DFT results

- clean cubic TaN(100) in a distorted geometry, surface Ta atom (bonded to 5 N, and to Cl of the adsorbate; 0.7 Å below the adsorbate-free surface's top heavy atom; one of 2 alike) beside intact adsorbed MoCl5, coverage 0.65 per nm²: r²SCAN ΔSCF on r²SCAN+rVV10 geometries (remark: its lab check passed, but had no case like this; the thin slab distorts; the surface is metastable, as it has a lower form; may be in another magnetic state; the slab is probably too thin, so it may be 0.4 eV off; its calibration, in a metal, may not carry over) core-level Ta 4f7/2 binding energy (from the Fermi level, calibrated to one measured line) 24.06 eV
- bare (110)-oriented tantalum surface, surface Ta atom (bonded to 10 Ta, and to C of the adsorbate; level with the adsorbate-free surface's top heavy atom) beside the adsorbed product of the step Et* → CH2=CH2* + H* (earlier: Et is adsorbed alone), coverage 0.81 per nm²: PBEsol ΔSCF on r²SCAN+rVV10 geometries (remark: the product may have lower forms) core-level Ta 4f7/2 binding energy (from the Fermi level, calibrated to one measured line) 21.96 eV, core-level Ta 4f7/2 binding-energy shift (relative to the substrate's own line) 0.39 eV